First-principles data

PBE0 run on Al4P3As [Amm2] finished: computed E_g (direct) = 2.840 eV
hybrid DFT (HSE06) run on LaW2Si2C [P4/mmm] finished: average volume per atom = 16.2 Å^3/atom